Computed values

Within r2SCAN+rVV10//rev-vdW-DF2, hydrogen abstraction from NH<sub>3</sub>* by acac*, yielding NH<sub>2</sub>* and Hacac*, on Rh(111) (Hacac: acetylacetone (enol), acac: acetylacetonate) (remark: the same calculation in rev-vdW-DF2 missed its lab check; the slab's lower magnetic state isn't used) is found to have an E<sub>act</sub> vs. separately adsorbed reactants of 0.92 eV. The model's 27 Al atoms bonded to four O in the amorphous Al2O3 in a stack of Al2O3 on Si(001) was studied in PBEsol on HSE06 geometries (remark: atoms' shifts narrowly missed their lab check; one small model of the interface; the frozen core made Al's shifts 12% off in test molecules), where its avg. initial-state Al 2p CLS vs. mean BE in the a-Al<sub>2</sub>O<sub>3</sub> interior equals -0.12 eV, its initial-state Al 2p XPS shift (minimum, referenced to the average peak position inside the amorphous Al<sub>2</sub>O<sub>3</sub> film) equals -0.88 eV and its maximum initial-state Al 2p core-level shift relative to the mean line inside the amorphous Al<sub>2</sub>O<sub>3</sub> equals 0.83 eV.